Simulation summary

crystal & symmetry & system & theory & remark & surface energy [J/m2] \\
\hline
Mn$_3$Ga$_2$O$_8$(11$\bar{1}$) slab & C2/m, No. 12 & - & r2SCAN+U+rVV10 & - & 1.0 \\
LiPd$_2$Ag(112) slab & I4/mmm, No. 139 & - & DFT (r2SCAN) & - & 1.3 \\
Ga2V3O8 & P63mc & (0001) surface & DFT (r2SCAN) & may be polar & 1.1 \\
half-Heusler YbPtSb(100) slab & - & - & r2SCAN+rVV10 & - & 1.3 \\
La3BiO7 & Cmcm & (110) surface & DFT (r2SCAN) & may be polar & 1.0 \\
Ta5Mo4Fe & P4/mmm & (001) surface & DFT (r2SCAN) & - & 2.9 \\
ordered Ca$_4$Zr$_{0.125}$Ti$_{0.875}$N$_4$(1$\bar{1}$0) slab & P1, No. 1 & - & DFT (r2SCAN) & - & 1.1 \\
Ta$_2$Be$_3$(150) slab & Cmcm, No. 63 & - & DFT (r2SCAN) & - & 3.2 \\
RaAu$_2$Bi$_4$(110) slab & P4$_2$/mnm, No. 136 & - & r2SCAN+rVV10 & - & 0.5 \\
(1 3 0) Tb5PbTe4 surface & I4/m, #87 & - & r2SCAN+rVV10 & - & 0.6 \\
pyrochlore gadolinium hafnate(110) slab & - & - & DFT (r2SCAN) & - & 1.5 \\
Ca3Ga2Ge3 & Pnma & (100) surface & DFT (r2SCAN) & - & 0.7 \\
olivine-type magnesium thioaluminate(121) slab & - & - & DFT (r2SCAN) & - & 0.6 \\
La$_{16}$CoO$_{16}$Se$_3$S$_8$(100) slab & Cm, No. 8 & - & DFT (r2SCAN) & - & 0.6 \\
Pd2HfGa & P63/mmc & (0001) surface & DFT (r2SCAN) & - & 1.9 \\
InSn$_2$Bi(101) slab & I$\bar{4}$2d, No. 122 & - & r2SCAN+rVV10 & - & 0.6 \\